{"formula": "a-SiO₂ slab with 4.1 surface OH per nm²", "case": "reaction O-H* + MoCl5 → O-MoCl4* + HCl at a full inhibitor layer of butylphosphonic acid (bound by BuPO3H2 + OH* → PC4H10O3* + H2O; 3.4 per nm²), less one molecule per cell,, lateral cell area 1.45 nm², under 10 Pa of gas", "xc": "transition-state theory on r²SCAN+rVV10", "remark": "not checked against measurements; from a constrained structure, not a true saddle; one patch of a glass that a learned potential made; the separated products may be too high; the slab has a lower form; with estimated vibrations", "common logarithm of the net per-site reaction rate in s⁻¹ at 250 °C, competition from other reactions ignored": -5.6, "common logarithm of the net per-site reaction rate in s⁻¹ at 400 °C, competition from other reactions ignored": -3.0, "common logarithm of the net per-site reaction rate in s⁻¹ at 550 °C, competition from other reactions ignored": -2.5}
{"formula": "bare Ru(0001)", "case": "reaction AlH3(NMe3) → AlH2(NMe3)* + H* (AlH3(NMe3) = trihydrido(trimethylamine)aluminium), 1.01 nm² cell, gas at 10 Pa", "xc": "transition-state theory on r²SCAN+rVV10", "remark": "this method missed its lab check on sticking probabilities; assumes that the H is carried off", "common logarithm of the net per-site reaction rate in s⁻¹ at 150 °C, competition from other reactions ignored": 4.4, "common logarithm of the net per-site reaction rate in s⁻¹ at 250 °C, competition from other reactions ignored": 4.4, "common logarithm of the net per-site reaction rate in s⁻¹ at 350 °C, competition from other reactions ignored": 4.3, "common logarithm of the net per-site reaction rate in s⁻¹ at 450 °C, competition from other reactions ignored": 4.3}
{"formula": "amorphous Ta2O5 with 4.7 OH per nm²", "case": "reaction O-H* + HfCl4 → O-HfCl3* + HCl, 1.27 nm² cell, gas at 10 Pa", "xc": "transition-state theory on rev-vdW-DF2//r²SCAN+rVV10", "remark": "this method missed its lab check on sticking probabilities; a lower path may exist; one patch of a glass that a learned potential made; other bonds change too; the slab has a lower form; with estimated vibrations", "common logarithm of the net per-site reaction rate in s⁻¹ at 150 °C, competition from other reactions ignored": 4.2, "common logarithm of the net per-site reaction rate in s⁻¹ at 250 °C, competition from other reactions ignored": 4.1, "common logarithm of the net per-site reaction rate in s⁻¹ at 350 °C, competition from other reactions ignored": 4.1, "common logarithm of the net per-site reaction rate in s⁻¹ at 450 °C, competition from other reactions ignored": 4.0}
{"formula": "a-TiO₂ slab with 4.1 surface OH per nm²", "case": "reaction OH* + BuSH → SBu* + H2O (BuSH = butanethiol), lateral cell area 1.46 nm², under 10 Pa of gas", "xc": "transition-state theory on HSE06-D3(BJ)//r²SCAN+rVV10", "remark": "r2SCAN+rVV10 missed its lab check on sticking probabilities; one patch of a glass that a learned potential made", "common logarithm of the net per-site reaction rate in s⁻¹ at 150 °C, competition from other reactions ignored": 3.2, "common logarithm of the net per-site reaction rate in s⁻¹ at 250 °C, competition from other reactions ignored": 3.4, "common logarithm of the net per-site reaction rate in s⁻¹ at 350 °C, competition from other reactions ignored": 3.2, "common logarithm of the net per-site reaction rate in s⁻¹ at 450 °C, competition from other reactions ignored": 3.0}
{"formula": "amorphous Si3N4 with 4.3 NH2 and 4.3 NH per nm²", "case": "reaction N-H* + Hf(OtBu)4 → N-Hf(OtBu)3* + tBuOH (Hf(OtBu)4 = tetrakis(tert-butoxo)hafnium), 2.33 nm² cell, gas at 10 Pa", "xc": "transition-state theory on ωB97M-V//r²SCAN+rVV10", "remark": "r2SCAN+rVV10 missed its lab check on sticking probabilities; its edge-sharing tetrahedra may be unusually reactive; one patch of a glass that a learned potential made; the slab has a lower form", "common logarithm of the net per-site reaction rate in s⁻¹ at 150 °C, competition from other reactions ignored": 4.1, "common logarithm of the net per-site reaction rate in s⁻¹ at 250 °C, competition from other reactions ignored": 3.5, "common logarithm of the net per-site reaction rate in s⁻¹ at 350 °C, competition from other reactions ignored": 1.9, "common logarithm of the net per-site reaction rate in s⁻¹ at 450 °C, competition from other reactions ignored": 0.7}
{"formula": "bare TiN(100)", "case": "reaction Mo(PhEt)2 → Mo(PhEt)* + PhEt* (Mo(PhEt)2 = bis(ethylbenzene)molybdenum) at a full inhibitor layer of acetylacetone (enol) (bound by Hacac → C5H7O2* + ½ H2; 3.4 per nm²), less one molecule per cell,, 1.78 nm² cell, gas at 10 Pa", "xc": "transition-state theory on rev-vdW-DF2//r²SCAN+rVV10", "remark": "not checked against measurements; from a constrained structure, not a true saddle; its electronic state is in doubt; the final products' energy is unknown; with estimated vibrations", "common logarithm of the net per-site reaction rate in s⁻¹ at 150 °C, competition from other reactions ignored": -62.2, "common logarithm of the net per-site reaction rate in s⁻¹ at 250 °C, competition from other reactions ignored": -50.6, "common logarithm of the net per-site reaction rate in s⁻¹ at 350 °C, competition from other reactions ignored": -42.8}
{"formula": "bare Mo(110) slab", "case": "reaction GaMe3 → GaMe2* + Me* (GaMe3 = trimethylgallium), lateral cell area 1.12 nm², under 10 Pa of gas", "xc": "transition-state theory on r²SCAN+rVV10", "remark": "this method missed its lab check on sticking probabilities; a lower, reacted state exists; an upper limit; no saddle was found", "common logarithm of the net per-site reaction rate in s⁻¹ at 150 °C, competition from other reactions ignored": 4.4, "common logarithm of the net per-site reaction rate in s⁻¹ at 250 °C, competition from other reactions ignored": 4.3, "common logarithm of the net per-site reaction rate in s⁻¹ at 350 °C, competition from other reactions ignored": 4.3, "common logarithm of the net per-site reaction rate in s⁻¹ at 450 °C, competition from other reactions ignored": 4.3}
{"formula": "bare Cu(111) slab", "case": "reaction RuO4 → RuO3* + O* at a full inhibitor layer of acetylacetone (enol) (bound by Hacac → C5H7O2* + ½ H2; 2.7 per nm²), lateral cell area 1.48 nm², under 10 Pa of gas", "xc": "transition-state theory on r²SCAN+rVV10", "remark": "not checked against measurements; the inhibitors move aside, over an unknown barrier; the product can fall back, so it assumes a further step that takes 1 s; with estimated vibrations", "common logarithm of the net per-site reaction rate in s⁻¹ at 150 °C, competition from other reactions ignored": -5.2, "common logarithm of the net per-site reaction rate in s⁻¹ at 250 °C, competition from other reactions ignored": -4.1, "common logarithm of the net per-site reaction rate in s⁻¹ at 350 °C, competition from other reactions ignored": -3.3}
{"formula": "bare W(110) slab", "case": "reaction Mo(CO)6 → Mo(CO)5* + CO* at a full inhibitor layer of 1,3-dimethylimidazol-2-ylidene (bound by IMe → C5H7N2* + ½ H2; 3.4 per nm²), lateral cell area 1.48 nm², under 10 Pa of gas", "xc": "transition-state theory on rev-vdW-DF2//r²SCAN+rVV10", "remark": "not checked against measurements; from a constrained structure, not a true saddle; other bonds change too; the top may be a constrained point on the way into the layer; with estimated vibrations", "common logarithm of the net per-site reaction rate in s⁻¹ at 150 °C, competition from other reactions ignored": 2.8, "common logarithm of the net per-site reaction rate in s⁻¹ at 250 °C, competition from other reactions ignored": 2.1, "common logarithm of the net per-site reaction rate in s⁻¹ at 350 °C, competition from other reactions ignored": 1.7}
{"formula": "Si(100)-2×1:H, with a single H on every dimer atom", "case": "reaction SiH4 → SiH3* + H* (opening one of the surface's Si-Si bonds), lateral cell area 1.18 nm², under 10 Pa of gas", "xc": "transition-state theory on HSE06-D3(BJ)//r²SCAN+rVV10", "remark": "r2SCAN+rVV10 missed its lab check on sticking probabilities", "common logarithm of the net per-site reaction rate in s⁻¹ at 150 °C, competition from other reactions ignored": -21.8, "common logarithm of the net per-site reaction rate in s⁻¹ at 250 °C, competition from other reactions ignored": -17.1, "common logarithm of the net per-site reaction rate in s⁻¹ at 350 °C, competition from other reactions ignored": -13.9, "common logarithm of the net per-site reaction rate in s⁻¹ at 450 °C, competition from other reactions ignored": -11.6}
{"formula": "a-Al₂O₃ slab with 7.2 surface OH per nm²", "case": "reaction [C5H7O2]* + Ru(tmm)(CO)3 → [C5H7O2]Ru(tmm)(CO)2* + CO (Ru(tmm)(CO)3 = tricarbonyl(trimethylenemethane)ruthenium) at a full inhibitor layer of acetylacetone (enol) (bound by Hacac + OH* → C5H7O2* + H2O; 3.6 per nm²), less one molecule per cell,, lateral cell area 1.11 nm², under 10 Pa of gas", "xc": "transition-state theory on HSE06-D3(BJ)//r²SCAN+rVV10", "remark": "not checked against measurements; an unconfirmed saddle; one patch of a glass that a learned potential made; the slab has a lower form; with estimated vibrations", "common logarithm of the net per-site reaction rate in s⁻¹ at 150 °C, competition from other reactions ignored": -19.3, "common logarithm of the net per-site reaction rate in s⁻¹ at 250 °C, competition from other reactions ignored": -15.9, "common logarithm of the net per-site reaction rate in s⁻¹ at 350 °C, competition from other reactions ignored": -13.6}
{"formula": "a-HfO₂ slab with 6.7 surface OH per nm²", "case": "reaction O-H* + HfCp(NMe2)3 → O-Hf(C5H5)(NMe2)2* + HNMe2 (HfCp(NMe2)3 = (cyclopentadienyl)tris(dimethylamido)hafnium) at a full inhibitor layer of 3-hexyne (bound by hexyne + H* → C6H11*; 2.5 per nm²), lateral cell area 1.19 nm², under 10 Pa of gas", "xc": "transition-state theory on HSE06-D3(BJ)//r²SCAN+rVV10", "remark": "not checked against measurements; a surface atom is drawn up, over an unknown barrier; an unconfirmed saddle; one patch of a glass that a learned potential made; with estimated vibrations", "common logarithm of the net per-site reaction rate in s⁻¹ at 150 °C, competition from other reactions ignored": -25.9, "common logarithm of the net per-site reaction rate in s⁻¹ at 250 °C, competition from other reactions ignored": -22.3, "common logarithm of the net per-site reaction rate in s⁻¹ at 350 °C, competition from other reactions ignored": -19.9}